First-principles data

ωB97X-D3(BJ) gives gaseous Ir(CO)(NO)⁺ (doublet, cation of: carbonyl(nitrosyl)iridium) an Ir-C internuclear distance of 1.968 Å, an Ir-N internuclear distance of 1.796 Å and a C–Ir–N interatomic angle of 135 degrees.
transition-state theory on optB88-vdW//r2SCAN+rVV10 gives the reaction Hf(NMe2)4 → Hf(NMe2)3* + NMe2* (Hf(NMe2)4 = tetrakis(dimethylamido)hafnium) at a full inhibitor layer of 1,2,4-triazole (bound by triazole → C2H3N3*; 3.8 per nm²), less one molecule per cell, on bare Ru(0001) slab (in-plane cell area 1.57 nm², pressure of the gas 10 Pa) (remark: not checked against measurements; from a constrained structure, not a true saddle; the inhibitors move aside, over an unknown barrier; the product can fall back, so it assumes a further step that takes 1 s; the rate leaves out the wait in a deeper state, so may be far too fast; the top may be a constrained point on the way into the layer; with estimated vibrations) a lg(r$_{net}$ / s⁻¹) per site, competing pathways excluded, T = 150 °C of 0.4, a lg(r$_{net}$ / s⁻¹) per site, competing pathways excluded, T = 250 °C of -3.5 and a lg(r$_{net}$ / s⁻¹) per site, competing pathways excluded, T = 350 °C of -6.1.
r2SCAN on r2SCAN+rVV10 geometries gives a surface Al atom (bonded to 6 Ru and 2 Al, and to O of the adsorbate; level with the adsorbate-free surface's top heavy atom; one of 2 alike) beside reacted RuO4 (split into O2Ru (on Al and Ru) and 2 × O (on Al and Ru)) on bare RuAl(110) (coverage 1.00 per nm²) (remark: other products may be lower) a ground-state QTAIM charge of Al of 2.08 e, an atoms-in-molecules (AIM) charge on Al with the core vacancy present and its charge counted of 1.02 e and a range of initial-state Al 2p3/2 core-level shifts among like atoms (max − min) of 0.25 eV.
ωB97M-V//ωB97X-D3(BJ) predicts that the gas-phase dissociative ionization e⁻ + Mo(NtBu)2Br2 → Mo(NtBu)2Br + Br⁺ + 2 e⁻ (remark: not checked against measurements) has a thermochemical threshold E$_{th}$(0 K) of 15.16 eV.
HSE06 on r2SCAN geometries gives an O atom (neighbours Ga at 1.84 Å (which has 4 O), Zn at 1.89 Å (3 O), Zn at 2.03 Å (4 O); 3.07 Å from the defect) at interstitial H (charge 0; as H on metal; nearest metals Zn at 1.7 Å, Zn at 1.7 Å, Ga at 3.1 Å, Ga at 3.2 Å and Zn at 3.4 Å) in amorphous form of InGaZnO$_{4}$ (remark: a learned potential made the glass; the structure isn't a minimum in HSE06; this form is never the stable one in HSE06) a N$_{s}$↑ − N$_{s}$↓ in the atom's PAW sphere of 0.002 electrons and a p-electron spin moment of the atom within its PAW sphere of 0.080 electrons.
ωB97M-V//ωB97X-D3(BJ) gives gaseous AlMe(NHMe) (name: methyl(methylamido)aluminium) an Al 3p character of the vertically ionized orbital of 39 %, an Al 3s character of the vertically ionized orbital of 33 %, a C 2p character of the vertically ionized orbital of 12 %, a share of the vertical-ionization hole orbital not accounted for by the isolated atoms' occupied shells of 6 % and an RMS radius of the orbital vacated by vertical ionization of 1.8 Å.
r2SCAN+rVV10//rev-vdW-DF2 gives the reaction RhH* + H* → Rh* + H2* on Al/Rh-terminated RhAl(110) (remark: the same calculation in rev-vdW-DF2 missed its lab check; only an estimate, as no saddle converged) a reaction barrier referenced to the separately adsorbed reactants of 1.32 eV.
DD-PBE0 on HSE06 geometries gives F on O's site next to interstitial H in monoclinic ZrO2 (P21/c) (charge +1, spin 1/2, on the O site with 3 Zr at a mean 2.09 Å, about C1 symmetry, nucleus: Zr with 6 O at 2.11 to 2.21 Å and 1 F at 2.23 Å, with the most spin) (remark: this charge is never the stable one) a spin density integrated over the atom's Voronoi cell of 0.388 electrons.
r2SCAN gives crystalline silicon (Fd-3m) with 2.3×10²⁰ cm⁻³ of indium impurities occupying 0.463% of the lattice sites (neutral dopants on a regular lattice, r2SCAN cell of the dopant-free crystal, SOC off) (remark: the same calculation in HSE06 missed its lab check) a computed shift in band-gap energy when the undoped host is given as many holes, balanced by a uniform negative background charge of 0.005 eV, an optical effective mass m*$_{opt}$ of the dopant-free host with as many holes and a uniform neutralizing background of 0.333 m₀ and an unscreened Drude plasma frequency of the pure host with equivalent jellium-compensated hole doping of 0.975 eV.
r2SCAN predicts that H migration by the interstitial mechanism in Mo2C (Pbcn) (at the highest saddle for diffusion along [001], H next to 3 Mo and 1 C) (remark: rough, from a coarse k-mesh) has a defect relaxation volume of 3.3 Å³.
r2SCAN ΔSCF on HSE06 geometries predicts that a Hf atom (bonded to 6 O at 1.94 to 2.27 Å; 3.5 Å from the defect's centre; 1.2 Å into the amorphous HfO2 from the interface) at interstitial H (charge +1; 4.6 Å into the amorphous HfO2 from the interface) in a stack of a-HfO$_{2}$/a-SiO$_{2}$ stack (remark: atoms' shifts narrowly missed their lab check; one small model of the interface; the frozen core made Hf's shifts 21% too large in test molecules) has a Hf 4f binding energy shift relative to the average inside the defect-free amorphous HfO$_{2}$ of 0.55 eV.
B3LYP-D4/C-PCM with no outer waters gives [Mn(HO$_{2}$)$_{2}$(H$_{2}$O$_{2}$)(OH)(H$_{2}$O)$_{2}$] in water (octahedral, quintet, ligand bound by 2 O and 1 OH, protonated at O ×3 and coordinated O; ligand, in any protonation state: peroxide) a min. Mn–O bond length (ligand O) of 1.895 Å, a longest bond length from Mn to the ligand's O of 1.917 Å, a bond length from Mn to the ligand's OH of 2.516 Å, a Mn–O distance to the hydroxido ligand of 1.895 Å, a d$_{min}$(Mn–OH2) of 2.040 Å and a longest Mn–O(aqua) distance of 2.258 Å.
PBEsol predicts that the band of the O-H stretch of OH bonded to two Al (the lower in wavenumber of 2 such; one mode per cell) at the reacting site before the step O-H* + O-HfCl3* → (O)2HfCl2* + HCl (earlier: HfCl4 binds at O-H and loses Cl as HCl) on hydroxylated (0001) surface of α-Al$_{2}$O$_{3}$ at a bridging OH coverage of 15.3 nm⁻² (cell covering 1.4 square nanometres) (remark: not checked against measurements) has an infrared intensity per cell for polarization perpendicular to the surface of 9.2 km/mol.
ωB97X-D3(BJ) predicts that gaseous RhCl⁺ (quartet, cation of: rhodium monochloride) has a zero-point vibrational energy of 0.028 eV and a harmonic frequency of 448 1/cm.
HSE06 on r2SCAN geometries gives 4H-SiC (space group P6₃mc) in which Sn replaces 2.08% of the Si atoms (1.0×10²¹ cm⁻³) (periodic neutral impurity centers of 3m symmetry, hexagonal site with a first shell of 4 C, pristine r2SCAN lattice vectors, non-SOC calculation) (remark: not checked against measurements) a computed band gap of the pristine host of 3.136 eV.
rev-vdW-DF2 on r2SCAN+rVV10 geometries predicts that the reaction P=O + NH3 → P(NH2)-OH of one molecule with one P=O bond in phosphorus-doped oxide (PSG) with 1 P per 8 Si (Si$_{32}$P$_{4}$O$_{74}$ cell) (at one 1.45 Å bond picked as typical, with the attacked P bonded to 4 O, and the double bond's O to 1 P) (remark: barely checked against measurements; the glass is a bond-switching model; probably about 0.2 eV too low, to judge by coupled cluster on molecules) has an energy of the activated complex relative to the free gas and the bare glass of 1.33 eV and a reaction barrier measured from the molecule's most stable state beside the bond of 1.70 eV.